Simulation summary

| Compound | Space group | System | Theory | Remark | Result |
|---|---|---|---|---|---|
| L12 TiAl3 | Pm-3m | Cu substituting for Ti, 1 in 8 | r²SCAN | - | substitution energy 1.74 eV |
| tetragonal CrRu2Zn(110) surface | P4/mmm, No. 123 | 6.1 Å film | GGA-PBEsol | - | surface energy 2.53 J/m² |
| Y3AgCu2 | P4/mmm | (110) surface, 4.9 Å film | GGA-PBEsol | - | surface energy 1.15 J/m² |
| tetragonal Li2ZnSiS4(100) surface | I-4, No. 82 | 13.8 Å film | HISS | - | electron affinity 3.01 eV |
| triclinic Ti4Ir3(001) surface | P-1, No. 2 | 11.7 Å film | MACE-MPA-0 (machine-learned potential) | doubtful | surface energy 1.94 J/m² |
| trigonal Zr3Pt2PdZn3 | P31m, No. 157 | neutral boron interstitial, 27-atom cell | r2SCAN+SOC | - | density of states within about 0.4 eV of the Fermi level 0.533 states/eV per atom |
| Rb4Zn2PbSn | Amm2 | neutral Sn-on-Pb antisite, 32-atom cell, from the pure elements | SevenNet-0 (machine-learned potential) | - | formation energy -0.29 eV |
| hexagonal ZrCoZn(10-10) surface | P-62m, No. 189 | 5.9 Å film | GGA-PBEsol | - | work function 3.81 eV |
| tetragonal Y8InSe4 | I4/m, No. 87 | - | PET-OMat-S (machine-learned potential) | without LO-TO splitting | highest zone-center phonon frequency 226 cm⁻¹ |
| monoclinic ordered Cu2Sn0.5Si0.5S3 | Cm, No. 8 | - | PET-OMat-S (machine-learned potential) | - | bulk modulus 71 GPa |
| antifluorite Mg2C | - | - | HISS | - | theoretical smallest direct gap 2.866 eV |
| MgLa2IrO6 | - | (010) film, about 8 Å thick, with Se for the outermost O | optB88-vdW | - | work function 4.72 eV |
| orthorhombic PbCd3Se2Te2 | Amm2, No. 38 | - | r²SCAN | - | mean electron effective mass 0.37 electron masses |
| Pb6S4SeTe | Cm | Br substituting for S (site 4 of 4), 1 in 12 | TPSS | - | theoretical widest gap near the Fermi level 0.822 eV; theoretical gap between filled and empty levels 0.000 eV |
| Li2MgI4 | Cmmm | - | r²SCAN | - | theoretical widest gap near the Fermi level 4.030 eV; theoretical gap between filled and empty levels 4.030 eV |
| monoclinic In3Bi3TeSe5 | Cm, No. 8 | - | MACE-MPA-0 (machine-learned potential) | - | transverse speed of sound in a polycrystal 1.299 km/s; elastic Debye temperature 137.3 K |
| tetragonal La8Ge5Sb | I-4, No. 82 | - | HSE | - | density of states within about 0.4 eV of the Fermi level 0.514 states/eV per atom |
| thortveitite-type Sc2Ge2O7 | - | tin atom occupying a scandium lattice site, 1 in 6 | r2SCAN+rVV10 | - | theoretical widest gap near the Fermi level 2.384 eV; theoretical gap between filled and empty levels 0.286 eV |
| cubic TiIrCuAl | F-43m, No. 216 | neutral copper-on-aluminum antisite defect, 32-atom cell, from the pure elements | r2SCAN+SOC | - | formation energy 1.64 eV |
| cuprite (Cu2O) | - | phosphorus atom occupying a copper lattice site, 1 in 32 | r2SCAN+rVV10 | doubtful: the moment doesn't fit the electron count, so bands are partly filled on this k-mesh | net spin moment of the cell 1.852 μB; largest spin moment on one atom 0.326 μB |
| monoclinic ordered Ge0.5Sn0.5Se0.125S0.375Te0.5 | Pm, No. 6 | - | GGA-PBEsol | - | mean distance from S to its 6 nearest neighbours 2.862 Å; mean distance from Se to its 6 nearest neighbours 2.969 Å |
| hexagonal MgYCu | P-62m, No. 189 | lutetium atom occupying an yttrium lattice site, 16.7% Lu | DFT-LDA | - | density of states within about 0.4 eV of the Fermi level 0.838 states/eV per atom |
| monoclinic HfGe2 | C2/c, No. 15 | arsenic atom occupying a germanium lattice site (6-fold site), 1 in 20 | GGA-PBEsol | - | density of states within about 0.4 eV of the Fermi level 0.323 states/eV per atom |
| Ga2SeS | - | Sb substituting for Se in a sheet, 1 in 8 | r²SCAN | doubtful | ionization potential 5.95 eV |